scandium tungsten oxide Sc6WO12 in R-3, #148, +2% uniaxial strain along [1-100], other dimensions held / r²SCAN (remark: doubtful) / m_e*: 4.72 m₀
thallium tungsten oxide Tl6WO12 in R-3, #148 / r²SCAN / m_e*: 0.16 m₀
C23H12F3NO6Se4 in P-1, on the lattice of C23H12F3NO6S4 / LDA (remark: doubtful) / m_e*: 5.39 m₀
zirconium trisulfide in Cmcm, #63, +1.5% uniaxial strain along [001], other dimensions held / rev-vdW-DF2 / m_e*: 0.80 m₀
MgBe3S3Se in Pmm2, #25 / GGA-PBEsol (remark: doubtful) / m_e*: 0.41 m₀
Al5P2AsSb2 in Imm2, #44, at 3 GPa / GGA-PBEsol (remark: doubtful) / m_e*: 0.26 m₀
Zr4Pt4SnGeSi2 in Pm, -1.2% uniaxial strain along [001] / GGA-PBEsol (remark: doubtful) / m_e*: 1.08 m₀
lithium tantalum bismuth oxide Li6TaBiO8 in Fmm2, #42, -3% uniaxial strain along [010] / GGA-PBEsol / m_e*: 1.00 m₀
SrAsH in R3m, -1.5% biaxial strain in the (0001) plane / r2SCAN+rVV10 / m_e*: 0.36 m₀
C4H5BrN2O in P-1, -2% biaxial strain in the (001) plane / r2SCAN+D3(BJ) (remark: doubtful) / m_e*: 3.77 m₀
barium zirconium nitride BaZrN2 in P4/nmm, #129, -1.5% uniaxial strain along [001] / r²SCAN (remark: doubtful) / m_e*: 0.32 m₀
4H-gallium selenide, +3% shear strain between [1-100] and [11-20] / GLLB-SC (remark: doubtful) / m_e*: 0.14 m₀ [experimental value: unstrained GaSe (phase not stated): electron mass = 0.5 m_e (in the basal plane)]
C4H9NO2Se in P-1, #2 / r2SCAN+D3(BJ) (remark: doubtful) / m_e*: 2.08 m₀
strontium niobium oxide SrNb6O16 in Amm2, #38 / r2SCAN+rVV10 / m_e*: 0.61 m₀
MgVO3 in Cmcm, +1.6% biaxial strain in the (100) plane / GGA-PBEsol (remark: doubtful) / m_e*: 2.19 m₀
Ga2SeSTe in Cc, +3% shear strain between [010] and [001] / GGA-PBEsol (remark: doubtful) / m_e*: 0.34 m₀
CH3Br in Cmc21, #36 / GLLB-SC / m_e*: 0.94 m₀
strontium magnesium selenide Sr4MgSe5 in I4/mmm, #139, on the lattice of Sr4MgS5 / GGA-PBEsol / m_e*: 0.34 m₀
CdZn5Se4Te2 in P31m, #157, +1.6% biaxial strain in the (0001) plane / GGA-PBEsol / m_e*: 0.08 m₀
tungsten chromium oxide W3CrO12 in Cm, #8, at 5 GPa / GGA-PBEsol (remark: doubtful) / m_e*: 0.91 m₀
calcite-type iron borate, -2% uniaxial strain along [0001] / r²SCAN (remark: doubtful) / m_e*: 3.81 m₀
Cd4SSe2Te in I-42m, #121 / GGA-PBEsol / m_e*: 0.06 m₀
cinnabar-type mercury selenide in P3221, #154 / rev-vdW-DF2 / m_e*: 1.21 m₀ [experimental value: HgSe (zinc blende, F-43m): electron mass = 0.03 m_e]
TlICl6 in R-3m / mBEEF / m_e*: 0.74 m₀
TaNiGa intermetallic in F-43m, #216 / vdW-DF3-opt1 (remark: doubtful: the gap is so narrow that the bands may be inverted) / m_e*: 0.23 m₀
lanthanum tantalum niobium oxide La2TaNbO8 in P2, #3, +2.25% shear strain between [100] and [010] / HSE06 / m_e*: 2.56 m₀
palmierite-type Ba3Nb2O8 / TASK (remark: doubtful) / m_e*: 1.56 m₀
GaB3N4 in Imm2, #44, at 8 GPa / r2SCAN+D4 / m_e*: 0.40 m₀
K2Sb2TeSe3 in P1, #1, on the lattice of Rb2Sb2TeSe3 / HLE17 / m_e*: 0.66 m₀
SrSbS4 in P-1, #2, +1.5% biaxial strain in the (001) plane / r²SCAN / m_e*: 0.55 m₀
Cd3Be2Te5 in Imm2 / GLLB-SC / m_e*: 0.14 m₀
indium gallium scandium phosphide In4GaScP6 in Pmm2, #25 / rSCAN / m_e*: 0.19 m₀